Calculated properties

Task: estimate the r2SCAN result for BiLa2SbO8 in I-4.
Answer: formation energy from the elements -2.4 eV/atom

Q: What does optPBE-vdW give for Au replacing Pt in Al3NiPtCo in P4/mmm (site fraction 1/8) (remark: doubtful: the cells may differ in a second way, such as a distortion that only some of them made, so their differences needn't come from the stated change)?
A: The average DOS within approximately ±0.4 eV of the Fermi level is 0.419 states/eV per atom.

Q: What does PBEsol give for the (100) surface of TiNi2Al5 in I4/mmm (9.8 Å film)?
A: The workfunction is 4.5 eV.

Q: What does r2SCAN+D3(BJ) give for HfSTe in P2/m?
A: The a is 6.522 angstrom, the b-axis length is 3.771 angstrom, the cell length c is 6.557 angstrom, the ρ is 7.009 g/cm3, the mean NN distance is 2.651 angstrom and the cell angle beta (conventional cell) is 96.56 deg.

Task: estimate the r2SCAN result for a CsCl-type RuV(1 1 0) slab (film 6.3 angstroms in thickness).
Answer: average DOS within approximately ±0.2 eV of the Fermi level 0.854 states/eV per atom

Q: What does PBEsol give for As replacing O (next to 1 Sn) in Ruddlesden-Popper SnBa2O4 in I4/mmm (site fraction 1/20)?
A: The net spin magnetisation per cell is 1 Bohr magnetons and the highest spin moment of any atom is 0.410 Bohr magnetons.

Q: What does HSE06 give for MgSc2Ge2 in P4/mbm?
A: The average DOS within approximately ±0.2 eV of the Fermi level is 0.223 states/eV per atom.

Task: estimate the r2SCAN+SOC result for an AlAg2(0 1 0) slab in P21/m (film 8.9 angstroms in thickness).
Answer: average DOS within approximately ±0.2 eV of the Fermi level 0.291 states/eV per atom